Calculated properties

paramontroseite VO2 (biaxial ε_∥ = +2%, (001) plane) was studied in LDA, where its magnetic moment equals 0.33 μB/atom.